Compound & Symmetry & Case & Method & Remark & Relaxation volume (charge -2, Fermi level at the valence band top) [Å³] & Relaxation volume (charge -2, Fermi level at the conduction band bottom) [Å³] & Slope of the formation energy with tensile biaxial strain in the (001) plane (charge -2, Fermi level at the valence band top) [meV/%] & Slope of the formation energy with tensile strain under uniaxial stress along [100] (charge -2, Fermi level at the valence band top) [meV/%] \\
\hline
o-HfO$_{2}$ & No. 29 & H-Y pair (H$_{\mathrm{i}}$–Y$_{\mathrm{Hf}}$), lowest-energy configuration for each charge state & HSE & not checked against measurements & 9.6 & 6.8 & -99 & 16 \\